DFT results

At the r2SCAN+rVV10 level, CoAl(110) on top of TaN-terminated Ta₂N(1̄21̄1) shows a work of separation of 3.99 J/m2, a work of adhesion (capped at twice the metal surface energy) of 3.99 J/m2, a wetting angle of 61 degrees and an interfacial spacing d of 2.15 angstrom. According to r2SCAN+rVV10 with HSE06 band edges, ZnAl₂O₄(110) on a Bi₂MoO₆(100) substrate has a VBO (ZnAl₂O₄ − Bi₂MoO₆) of 0.02 eV and a CBO (ZnAl₂O₄ − Bi₂MoO₆) of 3.02 eV. At the r2SCAN+rVV10 level, P3m1 CuScS2(11-20) on P42/mnm TiO2(110) shows a work of separation of 1.14 J/m2, a shortest interatomic distance across the interface of 2.06 angstrom and an interface dipole potential of -0.01 eV. According to r²SCAN, a-HfO₂ with a largely disordered IrMg metal gate, interfacial oxygen 4.5 nm⁻² (remark: a learned potential made the glass) has a work function Φ of the detached electrode of 4.260 eV. According to r2SCAN+rVV10, P63/mmc Ru(10-11) on Fm-3m Au(111) has a work of separation of 3.45 J/m2, a shortest interatomic distance across the interface of 2.68 angstrom and a Φ(Ru) − Φ(Au) of -0.17 eV. According to r2SCAN+rVV10, a Bi(011̄5)/TiCoSb(100) junction (remark: this method failed a lab check: work of separation) has a work of separation of 1.37 J/m2. At the r²SCAN level, TaSi₂ on a 4H-SiC(0001) substrate shows a specific interfacial energy of 2.59 J/m2. According to r2SCAN with HSE06 band edges, TiCu₂Al on a GaAs(100) substrate (remark: this method failed its lab check) has an electron barrier height of 0.26 eV and a hole barrier height of 0.96 eV. At the r2SCAN with HSE06 band edges level, YCo₃ on a GaN(0001) substrate (remark: this method failed its lab check) shows an electron barrier height of 1.11 eV and a hole barrier height of 2.04 eV. According to r2SCAN+rVV10, 1L WS₂/Ru(112̄0) has a W_ad (unrelaxed) of 1.701 J/m2, a height of the monolayer above the substrate surface of 2.146 angstrom, a WF of the contact of 4.446 eV and a vacuum level with the sheet relative to that without it of 0.226 eV. According to r2SCAN+rVV10, an AlSb(110)/Ba₂CaWO₆(112) junction has a work of separation of 1.17 J/m2, a shortest interatomic distance across the interface of 1.75 angstrom and an interface dipole potential of 1.24 eV. At the r2SCAN+rVV10 level, a Si(100)/SrBi₂Ta₂O₉(100) junction shows a work of separation of 2.93 J/m2, a shortest interatomic distance across the interface of 1.63 angstrom and an interface dipole potential of -1.42 eV. At the r2SCAN+rVV10 level, Ia-3 Dy2O3(110) on Pnma ScAlO3(001) shows a work of separation of 2.03 J/m2, a shortest interatomic distance across the interface of 2.00 angstrom and an interface dipole potential of -1.51 eV. According to r2SCAN+rVV10, a TiAl₃(101)/CaSO₄(001) junction (remark: this method failed a lab check: work of separation) has a work of separation of 0.44 J/m2. According to r2SCAN+rVV10 with HSE06 band edges, ZnSe(110) on a cubic ZnS(110) substrate has a VBO (ZnSe − ZnS) of 0.70 eV and a CBO (ZnSe − ZnS) of -0.36 eV. At the r2SCAN+rVV10 level, F-43m SiC(110) on Fm-3m LuN(100) shows a work of separation of 1.35 J/m2, a shortest interatomic distance across the interface of 1.83 angstrom and an interface dipole potential of 2.10 eV. According to r2SCAN+rVV10, a Ba₂NF(0001)/CaMg₂Sb₂(0001) junction has a work of separation of 0.91 J/m2, a shortest interatomic distance across the interface of 1.91 angstrom and an interface dipole potential of -0.86 eV. According to r²SCAN, a-ZrO₂ with a largely disordered Lu₃Pt metal gate, interfacial oxygen 4.5 nm⁻² (remark: a learned potential made the glass) has a work function Φ of the detached electrode of 3.420 eV. At the r2SCAN with HSE06 band edges level, Co₂P on a Si(100) substrate (remark: this method failed its lab check) shows an electron barrier height of 0.56 eV and a hole barrier height of 0.56 eV. At the r2SCAN+rVV10 level, a SrCl₂(111)/SrAu₂O₄(110) junction shows a work of separation of 1.09 J/m2, a shortest interatomic distance across the interface of 2.31 angstrom and an interface dipole potential of 0.37 eV. At the r2SCAN+rVV10 level, a FeB(110)/MnO(100) junction (remark: this method failed a lab check: work of separation) shows a work of separation of 1.60 J/m2. At the r2SCAN with HSE06 band edges level, MgPd on a 4H-SiC(0001) substrate (remark: this method failed its lab check) shows an electron barrier height of 1.42 eV and a hole barrier height of 1.72 eV. According to r2SCAN+rVV10, a Cr₃C(010)/cubic GaN(110) junction (remark: this method failed a lab check: work of separation) has a work of separation of 4.29 J/m2. At the r²SCAN level, C49-TiSi2 on InP(110) shows a specific interfacial energy of 0.47 J/m2. At the r2SCAN+rVV10 with HSE06 band edges level, LaBr₃(101̄0) on a Cs₂PtC₂(101̄0) substrate shows a VBO (LaBr₃ − Cs₂PtC₂) of -3.62 eV and a CBO (LaBr₃ − Cs₂PtC₂) of -0.73 eV. At the r²SCAN level, PtSi on an In₂AsP(001) substrate shows a specific interfacial energy of 0.69 J/m2. According to r2SCAN+rVV10, Zn(0001) on top of Si₂N₂O(010) (remark: this method failed its lab check) has a work of separation of 1.06 J/m2, a work of adhesion (capped at twice the metal surface energy) of 1.06 J/m2 and a wetting angle of 33 degrees. According to r2SCAN+rVV10, a Cu₂SiS₃(010)/SrMg₂As₂(0001) junction has a work of separation of 0.87 J/m2, a shortest interatomic distance across the interface of 2.37 angstrom and an interface dipole potential of 1.95 eV. At the r2SCAN+rVV10 with HSE06 band edges level, Cu₂GeTe₃(010) deposited on ScAlO₃(001) (remark: this method failed a lab check: a barrier's change between two metals on one substrate) shows an electron barrier height of 3.19 eV and a hole barrier height of 3.35 eV. According to r2SCAN+rVV10, Sn(100) on top of CoSi(001) has a work of separation of 1.89 J/m2, a work of adhesion (capped at twice the metal surface energy) of 1.19 J/m2, a wetting angle of 0 degrees and an interfacial spacing d of 2.09 angstrom. At the r2SCAN with hybrid band edges level, an a-B₀.₇Si₀.₃O₁.₆₅/4H-SiC stack (remark: a learned potential made the glass) shows a ΔE_v (barrier for holes) of 3.426 eV. According to r2SCAN with HSE06 band edges, LaIr5 on CdTe(001) (remark: this method failed its lab check) has an electron barrier height of 0.17 eV and a hole barrier height of 1.07 eV.